{"formula": "wolframite-type MgMoO4", "case": "(001) facet, 9.8 Å thick layer", "xc": "HISS", "ionization energy [eV]": 9.74}
{"formula": "BeGeAs2", "sg": "No. 122", "case": "(110) facet, 3.8 Å thick layer", "xc": "DFT (r2SCAN)", "ionization energy [eV]": 5.59}